Calculated properties

[PBEsol on HSE06 geometries] monoclinic HfO₂, tellurium-for-oxygen substitution (Te_O), charge +1, spin 1/2, on the O site with 3 Hf at a mean 2.08 Å, about C1 symmetry, nucleus: Hf with 6 O at 2.02 to 2.26 Å and 1 Te at 2.93 Å, 2.93 Å from the atom with the most spin (remark: this charge is never the stable one; the isotropic part lacks core polarization): ¹⁷⁷Hf Fermi contact hyperfine interaction = 13.6 MHz, ¹⁷⁷Hf dipolar HFC A_dip (A∥ = A_iso + 2A_dip) = 1.82 MHz
[RPBE//r2SCAN+rVV10] Ta(110) with 0.8 F per nm² on its terrace, etch step *TaF + *F → TaF2(g) (the Ta is an adatom, and takes F from the terrace), 1.23 nm² cell (remark: not checked against measurements; its electronic state is in doubt; the open-shell product is less sure): ΔE to the separated products = 3.79 eV
[r2SCAN] amorphous Ga-Zn-O with Ga:Zn = 5:1, Ga atom (neighbours O at 1.84, 1.89, 1.92, 2.06 and 2.09 Å; nearest metal Ga at 2.88 Å; 2.98 Å from the defect) at an O vacancy (charge +1; the missing O was bonded to 4 Ga; nearest metals Ga at 1.8 Å, Ga at 2.0 Å, Ga at 2.2 Å, Ga at 2.4 Å and Ga at 3.0 Å) (remark: not checked against measurements; a learned potential made the glass; this method's Ga and In couplings were 30 to 70% too small in two measured radicals; the isotropic part lacks core polarization; this form is never the stable one in HSE06): isotropic average Tr(A)/3 of the ⁶⁹Ga hyperfine tensor = 139 MHz, principal hyperfine parameter A_ii(⁶⁹Ga), smallest by absolute value = 135 MHz, intermediate-magnitude principal value of the ⁶⁹Ga hyperfine tensor = 135 MHz, ⁶⁹Ga hyperfine tensor eigenvalue of greatest magnitude = 146 MHz
[optB88-vdW//rev-vdW-DF2] reaction Ni(tmeda)(C2H5)Cl* → Ni(tmeda)(C2H4)Cl* + H* on Al-terminated NiAl(100), tmeda: tetramethylethylenediamine (remark: the same calculation in rev-vdW-DF2 missed its lab check; a bond is so stretched that an adsorbate may be little more than its pieces; a pose with a barely broken bond is lower; the path may rise further; only an estimate, as no saddle converged): activation energy from the adsorbed reactant = 0.19 eV
[r2SCAN] ZrSi₂ (space group Cmcm), self-supporting film (orientation (001), thickness 0.55 nm), 3 atomic layers, 300 K, current along [1-10] (remark: not checked against measurements): ballistic-limit G/W = 3.57 G₀/nm, ballistic conductance normalised to cross-sectional area = 0.503 ×10¹⁵ S/m², ballistic conductance per unit area relative to bulk = 2.22, bulk-normalized conductivity (CRTA, same τ as bulk) = 2.70
[r2SCAN] ZrB₂ (space group P6/mmm), zinc impurity atoms dissolved, rich limits set by the pure elements or spontaneous vacancies, ignoring other compounds (remark: this method missed its lab check; may not be converged with the cell's size; this route is in doubt): activation energy for Zr-vacancy-mediated diffusion at equilibrium under Zr-rich conditions, referenced to the most stable site = 13.27 eV, equilibrium E_a for Zr-vacancy-assisted diffusion from the ground-state site, B-rich = 6.60 eV
[r2SCAN with HSE06 band edges] ordered Mg₀.₁₂₅Zn₀.₈₇₅Se (space group F4̄3m), gallium-for-magnesium substitution (Ga_Mg), an ordered alloy (remark: this method missed its lab check): most positive thermodynamically stable charge state = 1 e, lowest stable charge state = 0.00 e
[PBEsol ΔSCF on r2SCAN+rVV10 geometries] bare (111)-oriented copper surface, surface Cu atom (bonded to 9 Cu, and to S of the adsorbate; 0.1 Å above the adsorbate-free surface's top heavy atom; one of 2 alike) beside intact adsorbed Et2S, coverage 1.14 per nm² (remark: its lab check passed, but had no case like this): BE(Cu 2p3/2) relative to the Fermi edge with single-line experimental calibration = 932.82 eV, Cu 2p3/2 core-level shift with respect to the substrate line = 0.01 eV
[r2SCAN] cubic Sc2O3 (space group Ia-3), N on O's site, net spin 1 μB at charge +2 and 0 μB at charge +1 (remark: such barriers missed their lab check, and real ones can be far lower): electron capture barrier E_b (classical, CCD, initial charge state q = +2) = 1.20 eV, Marcus barrier height for electron trapping at the defect with charge +2 = 0.94 eV, classical barrier for hole capture at charge state +1 (configuration-coordinate diagram) = 0.00 eV, nonradiative hole capture barrier in the Marcus approximation, charge state +1 before capture = 0.00 eV
[HSE06 on r2SCAN geometries] amorphous InGaZnO₄ generated with a cooling rate of 3 K/ps, O atom (of a hydroxyl; neighbours Zn at 2.08 Å (which has 3 O), In at 2.15 Å (6 O), In at 2.43 Å (6 O); H at 0.968 Å; 0.97 Å from the defect) at interstitial H (charge -1; as a hydroxyl; nearest metals Zn at 2.5 Å, In at 2.6 Å, In at 2.7 Å, In at 2.7 Å and In at 2.7 Å) (remark: such values missed their lab check; a learned potential made the glass; metals trap two of the electrons, and in HSE06 such forms are almost never as stable as charge +1; includes a lasting rearrangement of the glass): ¹⁷O quadrupole coupling C_Q (eQV_zz/h) = -5.97 MHz, EFG asymmetry parameter η = 0.26
[optB86b-vdW on r2SCAN geometries] IrO2 (space group P42/mnm), dissolved Hf, rich limits set by the pure elements or spontaneous vacancies, ignoring other compounds (remark: the same calculation in r2SCAN missed its lab check; this route is in doubt): activation energy for Ir-vacancy-mediated diffusion at equilibrium under Ir-rich conditions, referenced to the most stable site = 7.58 eV, equilibrium E_a for Ir-vacancy-assisted diffusion from the ground-state site, O-rich = 4.74 eV
[r2SCAN+rVV10] single C adatom on bare CoSi2(111), ending in a Si-Co-Si trilayer (remark: not checked against measurements): adatom binding energy relative to the free atom (negative = bound) = -6.172 eV
[r2SCAN] amorphous Ga-Zn oxide (Ga:Zn = 2:1), Ga atom (with a share of the trapped electrons; neighbours O at 1.89, 1.94 and 1.99 Å; nearest metal Ga at 2.44 Å; 3.18 Å from the defect) at interstitial H (charge -1; as a hydroxyl; nearest metals Ga at 2.4 Å, Zn at 2.5 Å, Zn at 2.7 Å, Ga at 3.2 Å and Ga at 3.2 Å) (remark: a learned potential made the glass; metals trap two of the electrons): s-electron gain inside the atomic sphere vs. the same atom with no defect = 0.15
[LC-ωPBE-D3(BJ)/SMD//B3LYP-D4 with no outer waters] aqueous [TiOCl₂(H₂O)₃] + H⁺ + e⁻ ⇌ [TiCl₂(OH)(H₂O)₃] (remark: the same calculation in ωB97M-V/SMD missed its lab check; the method's mean absolute error on like measurements is 0.44 V; a structure keeps a stray imaginary mode): E⁰ vs. standard hydrogen electrode = 0.32 V
[PBEsol ΔSCF on r2SCAN+rVV10 geometries] pristine C54 TiSi₂(001), Br atom (bonded to Ti of the surface; one of 2 alike) of reacted Br2 (split into 2 × Br (on Ti)), coverage 0.64 per nm² (remark: not checked against measurements; the thin slab distorts; the surface is metastable, as it has a lower form; other products may be lower): Br 3d5/2 XPS BE shift (ref. Br bonded to Br in Br₂ gas, adsorbate-free surface WF added) = -5.10 eV
[r2SCAN+rVV10] hydroxylated α-cristobalite SiO₂(101) (single silanols, 4.9 OH/nm²), band of the C-C stretch of CH2 bonded to two C (mixed with the bend of CH bonded to two C and Ru; one mode per cell) at the reacting site after the step Ru(chd)(CO)3 → Ru(chd)(CO)2* + CO (chd = 1,3-cyclohexadiene), 1.6 nm² cell (remark: such values missed their lab check in r2SCAN+rVV10; the product may have lower forms): band position (harmonic approximation) = 851 1/cm
[DD-PBE0 on HSE06 geometries] monoclinic ZrO₂, strontium–fluorine defect pair (Sr_Zr–F_O), charge 0, spin 1/2, on the O site with 3 Zr at a mean 2.09 Å, about C1 symmetry, nucleus: Zr with 7 O at 2.03 to 2.44 Å, 2.05 Å from the atom with the most spin (remark: this charge is never the stable one; the isotropic part lacks core polarization): ⁹¹Zr anisotropic hyperfine coupling constant b (A∥ = a + 2b) = 0.77 MHz
[r2SCAN on HSE06 geometries] AlN, yttrium–scandium defect pair (Y_Al–Sc_Al), charge -1, spin 1/2, about C1 symmetry, nucleus: Al with 4 N at 1.85 to 1.90 Å, 5.4 Å from the atom with the most spin (remark: rough, as it's sensitive to the k-mesh; the isotropic part lacks core polarization): ²⁷Al isotropic hyperfine coupling constant = 17.3 MHz, ²⁷Al anisotropic hyperfine constant b (A∥ = a + 2b) = 0.61 MHz
[PBEsol (partly with r2SCAN force constants) + T-matrix] alpha-Ga₂O₃ (space group R3̄c), carbon-for-oxygen substitution (C_O), charge -1, 1 unpaired electron (remark: not checked against measurements; the defect's scattering is probably a little low; a charged defect's resonance can depend on the cell's size; leaves out scattering by the defect's spin or reorientation; the change in the bonds probably reaches beyond the atoms calculated): lowest phonon scattering resonance frequency (sharp or broad) from phase-shift analysis = 3.2 THz
[DD-RSH-CAM] 2H-MoSe₂ (space group P6₃/mmc), carbon interstitial defect (Cᵢ) (remark: a lower state may be missing; a charge may not be stable; this method missed its lab check): E_c − ε(-/2-) = 0.39 eV
[RPBE on r2SCAN geometries] Na_W substitutional defect in amorphous W₃₆Si₁₄N₅₀, mean over sites (remark: not checked against measurements; a learned potential made the glass): ΔE_sub, reference: bulk Na, bulk W = 0.09 eV
[G0W0@ωB97X-D3(BJ)//ωB97X-D3(BJ)] gaseous Al(NEtMe)2, name: bis(ethylmethylamido)aluminium (remark: not checked against measurements): binding energy of occupied level 1 counted down from the HOMO, degenerate levels counted once = 7.5 eV, binding energy of occupied level 2 counted down from the HOMO, degenerate levels counted once = 8.2 eV, binding energy of occupied level 3 counted down from the HOMO, degenerate levels counted once = 8.7 eV, binding energy of occupied level 4 counted down from the HOMO, degenerate levels counted once = 11.3 eV, binding energy of occupied level 5 counted down from the HOMO, degenerate levels counted once = 12.0 eV, binding energy of occupied level 6 counted down from the HOMO, degenerate levels counted once = 12.4 eV
[r2SCAN] substitutional N on an O site near the amorphous Al₂O₃/amorphous InGaZn₄O₇ interface, 0.3 Å into the amorphous Al2O3 from interface 1, at a site bonded to 1 Al + 1 Ga + 2 Zn (remark: one site in one model; the glass itself may hold the carrier; not converged with the cell's size; the same calculation in HSE06 missed its lab check): thermodynamic charge-state transition energy (+1/-1) measured from the valence band top of amorphous InGaZn₄O₇ = 0.34 eV
[DD-RSH-CAM] CdTe, niobium-for-cadmium substitution (Nb_Cd) (remark: spin-orbit coupling matters here, and is left out; less sure for a partly filled d or f shell): ε(+/0) − E_v = 1.67 eV, donor ionization energy (+/0) = 0.29 eV
[harmonic transition-state theory on r2SCAN+rVV10//rev-vdW-DF2] N₂O* dissociation to N₂* + O* on CH₂CHCH₂/Rh(111) with 3.0 CH₂CHCH₂ species/nm², 1.01 nm² cell (remark: the same calculation in rev-vdW-DF2 missed its lab check on clean surfaces' barriers; no saddle was found on the path; the slab's lower magnetic state isn't used): lg(k_rev/s⁻¹) at 300 °C, site-normalised, unit coverages = -9.0, log10 of the reactive sticking coefficient at 300 °C, neglecting site blocking by the layer = 0.0
[r2SCAN+rVV10] shorted metal-ferroelectric-metal structure of Pca2_1 Hf₀.₅Zr₀.₅O₂(001) with Ti-terminated TiN(111) as top and bottom electrodes, 8 cation planes thick, ordered alloy, rock-salt TiN strained to fit the film, abrupt single-domain model, polarization counted from cubic fluorite, with Nb in place of all the outermost cations and 1/2 O added for each outermost cation at its top interface, polarized away from the top interface (remark: not checked against measurements; the film became distorted at an interface): polarisation perpendicular to the film for its central atomic structure at E = 0, relative to Fm-3m fluorite = 42.3 μC cm⁻², electric displacement at the centre of the film = 39.0 μC cm⁻², through-thickness strain in the middle of the film relative to bulk strained to the same in-plane lattice = 0.4 %, bulk value of the average out-of-plane cation–anion polar shift = 0.29 angstrom
[r2SCAN+rVV10] (OH + H)/Ge(100)-(2×1) with one pair on every dimer and all pairs oriented alike along the row, band of the antisymmetric C-H stretch of CH3 bonded to N (the 2nd highest in wavenumber of 3 such; one mode per cell) at the reacting site after the step O-H* + Hf(NEtMe)4 → O-Hf(NEtMe)3* + HNEtMe, 1.3 nm² cell (remark: not checked against measurements; the product may have lower forms): infrared band strength per cell for out-of-plane polarisation = 0.1 km/mol
[HSE06 ΔSCF on r2SCAN geometries] amorphous In-Ga-Zn-O (In:Ga:Zn = 2:1:3), In atom (with a share of the trapped electrons; neighbours O at 2.07, 2.21, 2.34 and 2.47 Å; nearest metal In at 2.72 Å; 2.84 Å from the defect) at interstitial H (charge -1; as a hydroxyl; nearest metals Ga at 2.3 Å, Zn at 2.6 Å, Ga at 2.6 Å, In at 2.8 Å and In at 2.8 Å) (remark: not checked against measurements; a learned potential made the glass; metals trap two of the electrons, and in HSE06 such forms are almost never as stable as charge +1; includes a lasting rearrangement of the glass; without the cell's charged background, about 0.2 eV higher per unit of positive charge): XPS chemical shift ΔE_b of the In 3d level relative to its mean in the defect-free film = -0.18 eV
[rev-vdW-DF2] overlayer of CH₃ on Al-terminated Ni₂Al₃(101̄1), 1.21 nm² cell: work function at a coverage of 0.8 per nm² = 3.98 eV, mean net charge per adsorbate from Bader analysis, coverage 0.8 per nm² = -0.74 e, work function at a coverage of 4.1 per nm² = 4.43 eV, mean net charge per adsorbate from Bader analysis, coverage 4.1 per nm² = -0.73 e, work function at a coverage of 5.8 per nm² = 4.63 eV, mean net charge per adsorbate from Bader analysis, coverage 5.8 per nm² = -0.71 e
[r2SCAN on HSE06 geometries] 4H-SiC, phosphorus–fluorine defect pair (P_C–F_C), 4H polytype, charge +1, spin 1/2, on the quasi-cubic site of C and the quasi-cubic site of C, about C1 symmetry, nucleus: C with 4 Si at 1.86 to 1.90 Å, 1.86 Å from the atom with the most spin (remark: in a test radical the isotropic part was over 25% off the all-electron value): ¹³C Fermi contact term a = 44.5 MHz, dipolar ¹³C hyperfine coupling constant T (A∥ = a_iso + 2T) = 4.77 MHz
[r2SCAN] F-43m phase of GaSb with Be-for-Ga substitution at 6.25% of the Ga positions (doping level 1.1×10²¹ cm⁻³), periodic array of neutral dopants, at the undoped r2SCAN+rVV10 lattice, no spin-orbit coupling (remark: not checked against measurements): computed host bandgap before doping = 0.505 eV
[TASK] a Si vacancy near the interface of SiO2 on relaxed Si0.25Ge0.75(001), 1.0 Å into the Si0.25Ge0.75 from interface 1, at a site bonded to 1 Ge + 1 O + 2 Si (remark: one site in one model; a nearby site is lower; a lower state of another sort isn't counted; includes a wider rearrangement of the stack; its rebonding leaves an atom further out short of a bond; the same calculation in HSE06 missed its lab check): (0/-1) charge transition level above the VBM of Si₀.₂₅Ge₀.₇₅ = 0.04 eV